Calculations on the reaction Al(CH3COO)2* + CH3COOH(g) → Al(CH3COO)3* + H* (on O) at a top Al atom (originally bonded to 3 O) on bare amorphous Al2O3 surface (lateral cell area of 1.11 nm²) with r²SCAN+rVV10 (remark: not checked against measurements; one patch of a glass that a learned potential made) yield a reaction energy of the ligand's uptake of -1.60 eV.

With HSE06-D3(BJ)//r²SCAN+rVV10, we obtain for the reaction HfH* + F* + SiH4(g) → HfH2* + SiH3F(g) at a top Hf atom (originally bonded to 5 F and 1 O) on a-HfO2 with 6.7 F/nm² (lateral cell area of 1.19 nm²) (remark: not checked against measurements; one patch of a glass that a learned potential made; the surface is metastable, as it has a lower form) a reaction energy of the ligand's uptake of 0.84 eV.